Computed values

According to transition-state theory on r2SCAN+rVV10, a single Fe adatom at a close-packed step on the Ir(100) surface (remark: this method missed its lab check on barriers) has a jump rate per path parallel to the step at its foot, 25 °C of 0.57 s⁻¹, a jump rate per path parallel to the step at its foot, 100 °C of 240 s⁻¹, a jump rate per path parallel to the step at its foot, 250 °C of 240000 s⁻¹ and a jump rate per path parallel to the step at its foot, 400 °C of 1.1e+07 s⁻¹.
At the transition-state theory on PBEsol with r2SCAN+rVV10's prefactor level, a single Ir adatom at a close-packed step on the Ag(100) surface (remark: the same calculation in r2SCAN+rVV10 missed its lab check on barriers; the adatom is metastable, as it's lower once it enters or rearranges the surface) shows a jump rate per path parallel to the step at its foot, 25 °C of 1.7 s⁻¹, a jump rate per path parallel to the step at its foot, 100 °C of 490 s⁻¹, a jump rate per path parallel to the step at its foot, 250 °C of 320000 s⁻¹ and a jump rate per path parallel to the step at its foot, 400 °C of 1.1e+07 s⁻¹.
At the transition-state theory on PBEsol with r2SCAN+rVV10's prefactor level, a single Mo adatom at an A step (with a square microfacet) of Al(111) (remark: the same calculation in r2SCAN+rVV10 missed its lab check on barriers; a lower site may have been missed; the adatom is metastable, as it's lower once it enters or rearranges the surface) shows a jump rate per path parallel to the step at its foot, 25 °C of 1300 s⁻¹, a jump rate per path parallel to the step at its foot, 100 °C of 110000 s⁻¹, a jump rate per path parallel to the step at its foot, 250 °C of 1.7e+07 s⁻¹ and a jump rate per path parallel to the step at its foot, 400 °C of 2.9e+08 s⁻¹.
According to transition-state theory on r2SCAN+rVV10 with PBEsol's prefactor, a single Sb adatom at an A step (with a square microfacet) of Pt(111) (remark: this method missed its lab check on barriers; the slab's magnetism may be an artefact) has a jump rate per path parallel to the step at its foot, 25 °C of 17 s⁻¹, a jump rate per path parallel to the step at its foot, 100 °C of 3100 s⁻¹, a jump rate per path parallel to the step at its foot, 250 °C of 1.2e+06 s⁻¹ and a jump rate per path parallel to the step at its foot, 400 °C of 3.1e+07 s⁻¹.
According to transition-state theory on r2SCAN+rVV10, one Pt adatom at the A step of Os(0001), the step with a square microfacet (remark: this method missed its lab check on barriers) has a jump rate per path parallel to the step at its foot, 25 °C of 0.00011 s⁻¹, a jump rate per path parallel to the step at its foot, 100 °C of 0.25 s⁻¹, a jump rate per path parallel to the step at its foot, 250 °C of 1600 s⁻¹ and a jump rate per path parallel to the step at its foot, 400 °C of 200000 s⁻¹.
According to transition-state theory on r2SCAN+rVV10, a single Bi adatom at a B step (with a triangular microfacet) of Cu(111) (remark: this method missed its lab check on barriers) has a jump rate per path parallel to the step at its foot, 25 °C of 4.9e+06 s⁻¹, a jump rate per path parallel to the step at its foot, 100 °C of 5.9e+07 s⁻¹, a jump rate per path parallel to the step at its foot, 250 °C of 1e+09 s⁻¹ and a jump rate per path parallel to the step at its foot, 400 °C of 4.8e+09 s⁻¹.
At the transition-state theory on RPBE level, one Sn adatom at the A step of Ni(111), the step with a square microfacet (remark: the same calculation in r2SCAN+rVV10 missed its lab check on barriers) shows a jump rate per path parallel to the step at its foot, 25 °C of 2.1e+08 s⁻¹, a jump rate per path parallel to the step at its foot, 100 °C of 1.3e+09 s⁻¹, a jump rate per path parallel to the step at its foot, 250 °C of 1.1e+10 s⁻¹ and a jump rate per path parallel to the step at its foot, 400 °C of 3.5e+10 s⁻¹.
At the transition-state theory on RPBE with PBEsol's prefactor level, a single Cu adatom at a close-packed step on the Pd(100) surface (remark: the same calculation in r2SCAN+rVV10 missed its lab check on barriers; the slab's magnetism may be an artefact) shows a jump rate per path parallel to the step at its foot, 25 °C of 240000 s⁻¹, a jump rate per path parallel to the step at its foot, 100 °C of 6.9e+06 s⁻¹, a jump rate per path parallel to the step at its foot, 250 °C of 3.2e+08 s⁻¹ and a jump rate per path parallel to the step at its foot, 400 °C of 2.7e+09 s⁻¹.
At the transition-state theory on r2SCAN+rVV10 with RPBE's prefactor level, one In adatom at the A step of Co(0001), the step with a square microfacet (remark: this method missed its lab check on barriers) shows a jump rate per path parallel to the step at its foot, 25 °C of 6.2e+10 s⁻¹.
At the transition-state theory on PBEsol with r2SCAN+rVV10's prefactor level, an individual Ti adatom at the Mg(0001) B-step with triangular microfacets (remark: the same calculation in r2SCAN+rVV10 missed its lab check on barriers; the adatom is metastable, as it's lower once it enters or rearranges the surface; only a scale, as the barrier is under 3 kT) shows a jump rate per path parallel to the step at its foot, 250 °C of 2.5e+11 s⁻¹ and a jump rate per path parallel to the step at its foot, 400 °C of 4.1e+11 s⁻¹.
According to transition-state theory on r2SCAN+rVV10, an individual Zn adatom at the Au(111) B-step with triangular microfacets (remark: this method missed its lab check on barriers; only a scale, as the barrier is under 3 kT) has a jump rate per path parallel to the step at its foot, 400 °C of 1.8e+11 s⁻¹.
At the transition-state theory on PBEsol level, a single Ru adatom at a close-packed step on the Nb(110) surface (remark: the same calculation in r2SCAN+rVV10 missed its lab check on barriers; the adatom is metastable, as it's lower once it enters or rearranges the surface) shows a jump rate per path parallel to the step at its foot, 25 °C of 47000 s⁻¹, a jump rate per path parallel to the step at its foot, 100 °C of 1.6e+06 s⁻¹, a jump rate per path parallel to the step at its foot, 250 °C of 8.9e+07 s⁻¹ and a jump rate per path parallel to the step at its foot, 400 °C of 8.3e+08 s⁻¹.
According to transition-state theory on RPBE with r2SCAN+rVV10's prefactor, a lone Zn adatom at a B-type step edge on the Zn(0001) surface (remark: the same calculation in r2SCAN+rVV10 missed its lab check on barriers) has a jump rate per path parallel to the step at its foot, 25 °C of 1.1e+09 s⁻¹, a jump rate per path parallel to the step at its foot, 100 °C of 5.2e+09 s⁻¹, a jump rate per path parallel to the step at its foot, 250 °C of 3.1e+10 s⁻¹ and a jump rate per path parallel to the step at its foot, 400 °C of 8.2e+10 s⁻¹.
At the transition-state theory on RPBE with PBEsol's prefactor level, an individual Ag adatom at the Hf(0001) B-step with triangular microfacets (remark: the same calculation in r2SCAN+rVV10 missed its lab check on barriers) shows a jump rate per path parallel to the step at its foot, 25 °C of 5.1e+06 s⁻¹, a jump rate per path parallel to the step at its foot, 100 °C of 6e+07 s⁻¹, a jump rate per path parallel to the step at its foot, 250 °C of 9.9e+08 s⁻¹ and a jump rate per path parallel to the step at its foot, 400 °C of 4.7e+09 s⁻¹.
At the transition-state theory on r2SCAN+rVV10 with PBEsol's prefactor level, an individual Sn adatom at the Rh(111) B-step with triangular microfacets (remark: this method missed its lab check on barriers; the slab's magnetism may be an artefact) shows a jump rate per path parallel to the step at its foot, 25 °C of 52000 s⁻¹, a jump rate per path parallel to the step at its foot, 100 °C of 1.7e+06 s⁻¹, a jump rate per path parallel to the step at its foot, 250 °C of 8.7e+07 s⁻¹ and a jump rate per path parallel to the step at its foot, 400 °C of 7.8e+08 s⁻¹.
At the transition-state theory on r2SCAN+rVV10 with PBEsol's prefactor level, a single Ru adatom at an A step (with a square microfacet), with W in every third site of its edge, of Ru(0001) (remark: this method missed its lab check on barriers; the slab's magnetism may be an artefact; the added element's arrangement is assumed) shows a jump rate per path parallel to the step at its foot, 25 °C of 3.1e-07 s⁻¹, a jump rate per path parallel to the step at its foot, 100 °C of 0.0023 s⁻¹, a jump rate per path parallel to the step at its foot, 250 °C of 60 s⁻¹ and a jump rate per path parallel to the step at its foot, 400 °C of 17000 s⁻¹.